Computed values

At the RPBE on r2SCAN+rVV10 geometries level, a lone titanium (Ti) atom on free-standing pristine monolayer 1H-WSe2, lattice stretched 4% in both in-plane directions (remark: not checked against measurements; may not be converged; assumes that the spin changes freely; at its deepest site the atom has taken the place of one W, which it pushed off) shows a penetration barrier through the sheet from the most stable site of 1.93 eV.